Calculated properties

HSEsol run on orthorhombic InBiO3 (space group Pna21, No. 33), (010)-oriented surface, 8.4 Å film finished: IP = 6.48 eV
optPBE-vdW run on BaAu2GeTe4 (space group I222), (010) surface, 11.9 Å film finished: IP = 5.54 eV
r2SCANh run on rhombohedral PbIn2CaBr6 (space group R3, No. 146), neutral missing indium atom (site 2 of 2), 30-atom cell finished: theoretical maximum bandgap in the neighbourhood of the Fermi energy = 1.802 eV, theoretical energy separation between the highest filled and lowest empty states = 1.097 eV, M_tot per cell = 1 μB, maximum local spin moment = 0.396 μB
PET-OMat-S (machine-learned potential) run on Ni6InPdSn3Sb (space group Pmm2) finished: isotropic shear modulus μ (Hill approximation) = 40.43 GPa, aggregate Young's modulus Y (VRH) = 108.8 GPa, maximum zone-centre vibrational frequency of the computational cell = 262.3 cm^-1, enthalpy of mixing ΔH_mix from the Pmm2 end members Ni6In2Sn3Sb and Ni6Pd2Sn3Sb = -9.989 meV/atom, Poisson's ratio (Voigt–Reuss–Hill average) = 0.346, longitudinal sound speed in the polycrystalline material = 4.475 km s⁻¹